Calculated properties

crystal; system; functional; remark; shortest N-W bond length between adsorbate and surface [Å]; largest-magnitude change in N-N bond length on adsorption (signed) [Å]; largest N-O bond length change upon adsorption [Å]
N₂O adsorbed on W(110)-(2×1)-O with 0.5 ML O in threefold hollows; undissociated, 0.88 molecules/nm²; r2SCAN+rVV10; at best metastable, as a reacted form is lower in r2SCAN+rVV10; 2.04; 0.301; 0.012